[r2SCAN+rVV10] OH-terminated amorphous SiO₂ (4.1 OH nm⁻²), reaction Ru(tmm)(CO)3 → Ru(tmm)(CO)2* + CO (Ru(tmm)(CO)3 = tricarbonyl(trimethylenemethane)ruthenium) at a full inhibitor layer of butanoic acid (bound by nPrCOOH + OH* → C4H7O2* + H2O; 3.4 per nm²), less one molecule per cell,, simulation cell cross-section 1.45 nm² (remark: not checked against measurements; an unconfirmed saddle; one patch of a glass that a learned potential made; the slab has a lower form): transition-state energy (relative to the separated reactants) = 1.10 eV, activation barrier (from the adsorbed state) = 1.73 eV, shift of the transition-state energy by the inhibitor (inhibited less uninhibited surface, each at its best site) = 0.07 eV
[rev-vdW-DF2//r2SCAN+rVV10] clean (110) surface of tungsten, reaction WCl5 → WCl5* (between the inhibitors) at a full inhibitor layer of bis(dimethylamino)dimethylsilane (bound by SiMe2(NMe2)2 → SiC4H12N* + C2H6N*; 1.3 per nm²), simulation cell cross-section 1.48 nm² (remark: not checked against measurements; the top may be a constrained point on the way into the layer): transition-state energy (relative to the separated reactants) = -0.85 eV
[rev-vdW-DF2//r2SCAN+rVV10] clean (0001) surface of ruthenium, reaction RuCp2 → C10H9Ru* + H* (by C-H scission; RuCp2 = bis(cyclopentadienyl)ruthenium) at a full inhibitor layer of butanethiol (bound by BuSH → C4H9S* + ½ H2; 5.7 per nm²), simulation cell cross-section 1.57 nm² (remark: not checked against measurements; from a constrained structure, not a true saddle): transition-state energy (relative to the separated reactants) = 5.98 eV, activation barrier (from the adsorbed state) = 6.50 eV, shift of the transition-state energy by the inhibitor (inhibited less uninhibited surface, each at its best site) = 7.69 eV
[optB88-vdW//r2SCAN+rVV10] amorphous Si₃N₄ with 4.3×10¹⁴ cm⁻² NH₂ and 4.3×10¹⁴ cm⁻² NH, reaction [C5H7O2]* + Hf(MeCp)2Me2 → Me* + [C5H7O2]Hf(MeCp)2Me (Hf(MeCp)2Me2 = dimethylbis(methylcyclopentadienyl)hafnium) at a full inhibitor layer of acetylacetone (enol) (bound by Hacac + NH2* → C5H7O2* + NH3; 3.4 per nm²), less one molecule per cell,, simulation cell cross-section 1.16 nm² (remark: not checked against measurements; from a constrained structure, not a true saddle; its edge-sharing tetrahedra may be unusually reactive; one patch of a glass that a learned potential made; the slab has a lower form): transition-state energy (relative to the separated reactants) = 2.92 eV, activation barrier (from the adsorbed state) = 4.09 eV
[ωB97M-V//r2SCAN+rVV10] OH-terminated amorphous Al₂O₃ (7.2 OH nm⁻²), reaction O-H* + Mo(MeCp)(CO)2(NO) → O-Mo(CO)2(NO)* + MeCpH (Mo(MeCp)(CO)2(NO) = dicarbonyl(methylcyclopentadienyl)(nitrosyl)molybdenum) at a full inhibitor layer of aniline (bound by aniline + OH* → C6H6N* + H2O; 4.5 per nm²), less one molecule per cell,, simulation cell cross-section 1.11 nm² (remark: not checked against measurements; from a constrained structure, not a true saddle; one patch of a glass that a learned potential made; the slab has a lower form): transition-state energy (relative to the separated reactants) = 4.04 eV, activation barrier (from the adsorbed state) = 4.76 eV, shift of the transition-state energy by the inhibitor (inhibited less uninhibited surface, each at its best site) = 3.42 eV